DFT results

Compound, Case, Functional, Remark, Result
K(110) on ScN(001) (rock salt structure), -, r²SCAN+rVV10, this method failed its lab check, work of separation 0.33 J/m²; work of adhesion (at most twice the metal's surface energy) 0.26 J/m²; contact angle 0 degrees
tetragonal La2O2Te (103)/monoclinic SrBi2O4 (100) stack, -, r²SCAN+rVV10, -, work of separation 0.44 J/m²; shortest distance across 2.71 Å; interface dipole 0.55 eV
Ag3Sn on CdS(0001), -, r²SCAN with HSE06 band edges, this method failed its lab check, electron barrier 0.29 eV; hole barrier 1.87 eV
orthorhombic MoGe2 (001)/cubic Li2Se (110) stack, -, r²SCAN+rVV10, -, shortest distance across 2.58 Å; interface dipole 0.82 eV
hexagonal GdInO3 (10-10) on cubic BP (100), -, r²SCAN+rVV10 with HSE06 band edges, 4f levels left out, valence offset (film less substrate) -2.61 eV; conduction offset (film less substrate) -1.02 eV
Sc3Fe gate on a-HfO2, -, r²SCAN with HSE06 band edges, a learned potential made the glass; doubtful, hole barrier 4.461 eV
body-centered cubic Mo (111)/rhombohedral YOF (0001) stack, -, r²SCAN+rVV10, this method failed a lab check: work of separation, work of separation 0.63 J/m²
trigonal Ni2In3 (01-11)/B1 NdS (100) stack, -, r²SCAN+rVV10, -, work of separation 1.17 J/m²; shortest distance across 2.72 Å; contact potential 2.00 eV
"Er dopant on the interfacial Co site of the CoSi2(001)/Si(001) contact, sevenfold interface structure", sheet concentration of 1.69×10¹⁴ atoms/cm², HSE06 hybrid DFT, another sort of site lies lower; the contact is strongly strained; a lone dopant may differ; an idealized interface; the same calculation in r2SCAN failed its lab check, "energy relative to the main interface site (as an interstitial, in the interface) -0.17 eV; energy relative to the main interface site (in place of Co, in the interface) 0.00 eV; energy relative to the main interface site (in place of Co, in the interior of CoSi2) 4.07 eV"
"tetragonal CdZnTe2 (001) [zincblende (100)] on chalcopyrite CuAlTe2 (001), lattice match 2", -, r²SCAN+rVV10 with dielectric-dependent hybrid r²SCAN band edges, not checked against measurements, valence offset (film less substrate) -0.41 eV; conduction offset (film less substrate) -0.84 eV
"epitaxial SrZr0.75Ti0.25O3/Ge (001) stack, with 0 added O atoms", -, r²SCAN+rVV10, it rests on a soft mode; an idealized interface; not checked against measurements, inverse interface capacitance with relaxed ions 8.0 m²/F; added equivalent oxide thickness with relaxed ions 2.8 Å
FeMo on amorphous Al2O3, -, r²SCAN with HSE06 band edges, a learned potential made the glass; doubtful, hole barrier 4.193 eV